DFT results

r2SCAN gives TlBiTe2 [R3m] a bulk elastic modulus of 29 GPa.
r2SCAN+U gives Pt2TiO6 [Pnnm] a bulk elastic modulus of 234 GPa.
r2SCAN predicts that Zn4B6O12S [I-43m] has a bulk elastic modulus of 192 GPa.
r2SCAN gives VS3 [P1] a bulk elastic modulus of 24 GPa.
r2SCAN+rVV10 predicts that Ga7GeAs3S4 [R3m] has a bulk elastic modulus of 64 GPa.
r2SCAN+U gives V2P2O7 [P2_1/c] a bulk elastic modulus of 126 GPa.
r2SCAN+rVV10 gives PtSn3Se4S4 [R-3m] a bulk elastic modulus of 37 GPa.
r2SCAN predicts that MgAs4 [P2_1/c] has a bulk elastic modulus of 50 GPa.
r2SCAN predicts that GeO2 [C2/c] has a bulk elastic modulus of 88 GPa. Experiment gives GeO2 (argutite, P42/mnm) a bulk modulus of 258 GPa (isothermal).
r2SCAN+rVV10 gives Zn3GaAsS3 [Pmm2] a bulk elastic modulus of 78 GPa.
r2SCAN predicts that Ni3CuSi4 [Pm] has a bulk elastic modulus of 161 GPa.
r2SCAN gives Li2AlBS4 [I-4] a bulk elastic modulus of 60 GPa.
r2SCAN predicts that CaDy3Ni6P6O2 [Pmma] has a bulk elastic modulus of 125 GPa.
r2SCAN gives Hf2TiN [Immm] a bulk elastic modulus of 166 GPa.
r2SCAN+U gives AgPb2Cu2V3O12 [I4_1/a] a bulk elastic modulus of 98 GPa.
r2SCAN predicts that ScZr2B4C [P6_3/mmc] has a bulk elastic modulus of 217 GPa.